Computed values

IrLiSbSc in F-43m, #216, Na incorporated on the Li sublattice, Na doping level: 12.5%; HSE06; unit cell dimension a 6.414 Å; avg. dopant–NN distance (8 neighbors) 2.812 Å; relative change in volume per atom 1.047 %